First-principles data

At the CCSD(T) with measured sublimation enthalpies level, deposition of solid Mo from gaseous MoBr₄ and BH₃ by MoBr₄ + 2 BH₃ → Mo + 2 BHBr₂ + 2 H₂, with all other species gaseous shows a reaction enthalpy at 298 K of -3.12 eV.

According to CCSD(T) with measured sublimation enthalpies, the reaction RuO4(g) + 2 N2H4(g) → Ru(s) + 2 N2(g) + 4 H2O(g) has a reaction enthalpy at 298 K of -9.97 eV.

According to ωB97M(2) with measured sublimation enthalpies, the reaction Rh(acac)(cod)(g) + 11/2 N2H4(g) → Rh(s) + 11 HCN(g) + 2 CO(g) + 15 H2(g) (acac: acetylacetonate, cod: 1,5-cyclooctadiene) (remark: the same calculation in ωB97M-V missed its lab check) has a reaction enthalpy at 298 K of 10.84 eV.

At the CCSD(T) with measured sublimation enthalpies level, the reaction Ir(MeCp)(cod)(g) + 75/2 N2O(g) → Ir(s) + 14 CO2(g) + 75/2 N2(g) + 19/2 H2O(g) (cod: 1,5-cyclooctadiene) shows a reaction enthalpy at 298 K of -115.95 eV.